Simulation summary

NO$_{2}$RbZr$_{2}$ (P6$_{3}$/mmc) | r2SCAN | magnetic moment: 0.00 μB per atom